At the PBEsol on r²SCAN+rVV10 geometries level, an isolated slab with 8 metal-atom layers built from bulk P42/nmc HfO2 in the (101) orientation (indexed on a 3.6 × 3.6 × 5.2 Å cell, with 4 H2O taken up on each face per 45 Å² cell) (remark: not checked against measurements; it may have no barrier to the lower form; only metastable) shows an energy relative to the bulk monoclinic (P21/c) phase and free H2O at 0 K of 75.3 meV per cation.
At the r²SCAN+rVV10 level, an isolated slab with 6 metal-atom layers built from bulk P21/c Hf0.5Zr0.5O2 in the (-111) orientation (Hf and Zr in alternate planes, with 2 H2O taken up on each face per 44 Å² cell) (remark: not checked against measurements) shows an energy relative to the bulk monoclinic (P21/c) phase and free H2O at 0 K of 76.8 meV per cation.